When monoclinic S1 Sb3 Sc1 Se4 Te1 in Pm, monoclinic is calculated with r2SCANh, the theoretical VBM–CBM gap is 0.86 eV.
We ran DFT (LDA) on ScInN2 in Pmma and found that its theoretical VBM–CBM gap is 0.99 eV.
We ran DFT-r2SCAN on B4N3As in P3m1 (+1.2% biaxial strain in the (0001) plane) and found that its theoretical VBM–CBM gap is 0.00 eV.
When rhombohedral Bi1 Li1 S2 in R-3m, rhombohedral is calculated with SCAN+rVV10, the theoretical VBM–CBM gap is 1.59 eV.
We ran PBE0 on InGaTe3 in Cmc21 and found that its theoretical VBM–CBM gap is 1.67 eV.
When orthorhombic Al1 As2 In3 Sb2 in Pmm2, orthorhombic (+1% uniaxial deformation along [010]) is calculated with r2SCAN0, the theoretical VBM–CBM gap is 1.40 eV.
We ran v2-sregTM on Ta4Mn in P-1 and found that its theoretical VBM–CBM gap is 0.00 eV.
When monoclinic Ga2 S2 Te1 in Cc, monoclinic (-1.5% uniaxial deformation along [100]) is calculated with LMBJ, the theoretical VBM–CBM gap is 2.65 eV.
When tetragonal Si2 Ti1 W1 in P4mm, tetragonal (at the lattice parameters of WMoSi2) is calculated with DFT-r2SCAN, the theoretical VBM–CBM gap is 0.00 eV.
We ran DFT-HSE06 on orthorhombic O8 Ta2 Ti1 V1 in Imm2, orthorhombic (remark: doubtful) and found that its theoretical VBM–CBM gap is 0.83 eV.
When orthorhombic indium(I) chloride (InCl) in Cmcm, orthorhombic is calculated with rev-vdW-DF2, the theoretical VBM–CBM gap is 1.21 eV.
When tetragonal Cr1 Cu2 Pd1 in P4/mmm, tetragonal is calculated with vdW-DF-cx, the theoretical VBM–CBM gap is 0.00 eV.